Simulation summary

| Compound | System | Functional | Remark | Result |
|---|---|---|---|---|
| baddeleyite-type hafnium(IV) oxide | C_{i} defect, charge +2, C1 symmetry, atom: the defect's C, with 2 O and 2 Hf as neighbours | r2SCAN | - | Einstein frequency along the stiffest axis (all other atoms fixed) 1068 cm⁻¹; Einstein wavenumber along the intermediate principal axis (all other atoms fixed) 973 cm⁻¹; lowest principal Einstein frequency of the atom with the rest of the lattice held fixed 568 cm⁻¹ |
| cubic aluminum monophosphide | Ru_{i} defect | r2SCAN with HSE06 band edges | a lower state may be missing; a further charge may be stable | highest thermodynamically stable charge state 2 e |
| antipolar orthorhombic (Pbca) ZrO2 with Sc on 12.5% of the cation sites and Nb on 12.5% of the cation sites | stress-free, one quasi-random Zr24Sc4Nb4O64 cell | r2SCAN+rVV10 | - | CN_eff(Sc) 6.8; mean bond length around Sc 2.162 Å; CN_eff(Zr) 6.8; mean bond length around Zr 2.144 Å; CN_eff(Nb) 6.6; mean bond length around Nb 2.047 Å |
| amorphous mixed oxide of indium, gallium and zinc in the atomic proportions 4:2:3 | In atom (bonded to 4 O at 2.03 to 2.07 Å), defect-free, melt-quenched sample 6 | r2SCAN with semicore states | such values missed their lab check, which had only other elements; a learned potential made the glass | ¹¹⁵In NMR quadrupolar coupling parameter C_Q 54 MHz |
| amorphous InGaZnO4 (cooled at 270 K/ps) | O atom (bonded to 1 In, 1 Ga and 1 Zn; 3.12 Å from the defect) at interstitial H (charge -1; as a hydroxyl; nearest metals Zn at 2.4 Å, Zn at 2.5 Å, Ga at 2.5 Å, Zn at 2.9 Å and Zn at 3.1 Å) | r2SCAN | not checked against measurements; a learned potential made the glass; metals trap two of the electrons, and in HSE06 such forms are almost never as stable as charge +1; without the cell's charged background, about 0.2 eV higher per unit of positive charge; with the core hole its sign may differ | initial-state oxygen 1s core-electron binding energy minus its mean value in the film without defects -0.26 eV; initial-state O 1s core-level binding energy shift relative to the same atom in the defect-free structure 0.18 eV |
| interstitial La in amorphous SiO2 | total charge +3, E_F halfway between the band edges, sample mean over cells with the metal at each cell's lowest-energy site | r2SCAN | not checked against measurements; a learned potential made the glass | solution energy relative to bulk La -0.10 eV; incorporation energy relative to an isolated La atom -4.03 eV |
| gas-phase dissociative electron attachment e⁻ + Ge(OH)(OtBu) → Ge(OtBu) + OH⁻ | - | ωB97M-V//ωB97X-D3(BJ) | not checked against measurements | thermochemical reaction threshold ΔE(0 K) 2.80 eV |
| Si (elemental silicon) | Sn_{Si}–C_{Si} pair, minimum-energy configuration at every charge state | HSE06 | - | formation energy change ΔE_form of the defect in charge state 0 for a -1.5% hydrostatic change in cell volume -120 meV; formation energy change ΔE_form of the defect in charge state 0 for a +1.5% hydrostatic change in cell volume 115 meV; strain-induced change in formation energy of the defect in charge state 0, most favourable orientation, (001) biaxial strain of -2% -207 meV; strain-induced change in formation energy of the defect in charge state 0, most favourable orientation, (001) biaxial strain of +2% 186 meV; formation energy at -1% strain under [110] uniaxial stress relative to the unstrained crystal, charge state 0, energetically most favourable orientation -54 meV; formation energy at +1% strain under [110] uniaxial stress relative to the unstrained crystal, charge state 0, energetically most favourable orientation 38 meV |
| gas-phase reaction AlF3(thf) → AlF3 + THF | thf: tetrahydrofuran | ωB97M(2)//PBE0-D3(BJ) | this method missed its lab check | ΔH_diss(298 K) of the bond 159.5 kJ/mol |
| N-doped Pca2₁ HfO2 with N substituting on 3.12% of the anion sublattice and compensating O vacancies on 1.56% of O sites | Hf32O61N2 supercell, +2% biaxial strain in the (001) film plane, monodomain, long axis in direction 1 and fluorite-referenced polarization in direction 3 | LDA | not checked against measurements | piezoelectric stress coefficient e33 -1.70 C m⁻²; piezoelectric stress coefficient e31 -1.96 C m⁻²; piezoelectric stress coefficient e32 -1.39 C m⁻²; piezoelectric stress coefficient e15 -0.36 C m⁻²; piezoelectric stress coefficient e24 0.53 C m⁻² |
| dissociation of an isolated RuF3Cl molecule into RuF2Cl and F⁻ upon capture of a free electron | - | ωB97M-V//ωB97X-D3(BJ) | not checked against measurements; a ground state's spin is unsure | thermochemical reaction threshold ΔE(0 K) -0.36 eV |
| wurtzite-phase Zn0.67Mg0.33O (0001) layer between two grounded Ta-terminated TaN (111) contacts | 8 cation planes thick, ordered alloy with zigzag chains of the rarer cation, rock-salt TaN strained to fit the film, single domain, at the interface that the polarization points toward | r2SCAN+rVV10 | not checked against measurements; an interface reacted | interfacial O–Ta contact density (O in the film, Ta in the electrode) 22.0 per nm²; d_min(O_film–Ta_electrode) 2.15 Å; interatomic distance averaged over O(film)···Ta(electrode) contacts 2.18 Å; interfacial Zn–Ta contact density (Zn in the film, Ta in the electrode) 18.4 per nm²; d_min(Zn_film–Ta_electrode) 2.79 Å; interatomic distance averaged over Zn(film)···Ta(electrode) contacts 3.09 Å |
| polar orthorhombic (Pca21) ZrO2 with Ba on 6.25% of the cation sites and compensating vacancies on 3.12% of the O sites | fully relaxed, one Zr30Ba2O62 special quasirandom structure (SQS), single-domain, x_1 along the long axis and x_3 along P, with P referenced to fluorite | r2SCAN+rVV10 | not checked against measurements | elastic tensor component C11 335 GPa; elastic tensor component C22 309 GPa; elastic tensor component C33 322 GPa; elastic tensor component C23 102 GPa; elastic tensor component C13 98 GPa; elastic tensor component C12 122 GPa |
| Co(iPr-dad) adsorbed on Al/Co-terminated CoAl(110) | iPr-dad: 1,4-diisopropyl-1,4-diazabutadiene | rev-vdW-DF2 | - | maximum C–N bond distance in the adsorbate 1.50 Å; d_C–H of the adsorbed species 1.20 Å |
| amorphous SiO2 film surface with an areal OH density of 4.1/nm² | MoCl5 adsorbed on a full inhibitor layer of tris(dimethylamino)(methyl)silane (bound by SiMe(NMe2)3 + H* → SiC5H15N2* + C2H7N; 1.4 per nm²), less one molecule per cell,, supercell area of 1.45 nm² | rev-vdW-DF2//r2SCAN+rVV10 | not checked against measurements; one patch of a glass that a learned potential made; the slab has a lower form | adsorption energy of the intact molecule, negative when bound -1.12 eV |
| reaction 2 [IrCl3]2(g) + 18 SiH2I2(g) → Ir4Si5(s) + 9 SiI4(g) + 4 SiHCl3(g) + 16 H2(g) | - | ωB97M-V with measured sublimation enthalpies and rev-vdW-DF2's formation energy of the solid | this method missed its lab check | Δ_rH(298 K) -25.77 eV |